Computed values

Q: What does r²SCAN+D3(BJ) give for Ga₂SeTe₂ in No. 166?
A: The DOS near EF (about ±0.2 eV) is 0.313 states/eV per atom.

Task: estimate the WC result for GeSi in No. 156 (remark: doubtful: it includes the strain energy of another functional's geometry).
Answer: E_form 0.02 eV/atom